First-principles data

[HSE06+rVV10 on r2SCAN+rVV10 geometries] one cadmium atom on free-standing monolayer 1H-MoSe2 with oxygen in place of one selenium of the upper face, landing site when arriving from above, periodic 81-atom sheet: HOMO energy relative to the vacuum level on the atom's side = -5.47 eV, LUMO level, with the atom-side vacuum level as zero = -3.97 eV
[r2SCAN+rVV10] single In atom on suspended pristine single-layer 1H-WSe2, 6% biaxial tension applied, landing site, 81 atoms in the sheet supercell (remark: the spin state depends on the k-mesh): HOMO energy relative to the vacuum level on the atom's side = -4.34 eV, LUMO level, with the atom-side vacuum level as zero = -4.24 eV
[HSE06+rVV10 on r2SCAN+rVV10 geometries] isolated Ga atom on defective free-standing ML 1H-MoTe2 (one V_Te, upper Te sublayer), landing site when arriving from above, periodic 62-atom sheet: HOMO energy relative to the vacuum level on the atom's side = -5.25 eV, LUMO level, with the atom-side vacuum level as zero = -4.46 eV
[r2SCAN+rVV10] Nb adatom on free-standing single-layer 1T-PtSe2 with a V_Pt monovacancy, landing site when arriving from above, periodic 47-atom sheet: HOMO energy relative to the vacuum level on the atom's side = -4.50 eV, LUMO level, with the atom-side vacuum level as zero = -4.24 eV
[r2SCAN+rVV10] free-standing monolayer 1H-MoS2 with three empty S columns encircling one ring and one adsorbed Cs atom, landing site, 75 atoms in the sheet supercell: HOMO energy relative to the vacuum level on the atom's side = -4.82 eV, LUMO level, with the atom-side vacuum level as zero = -4.28 eV
[HSE06+rVV10 on r2SCAN+rVV10 geometries] single Pt atom on suspended pristine single-layer 1H-WSe2, 2% biaxial tension applied, landing site, 81 atoms in the sheet supercell: HOMO energy relative to the vacuum level on the atom's side = -5.57 eV, LUMO level, with the atom-side vacuum level as zero = -3.79 eV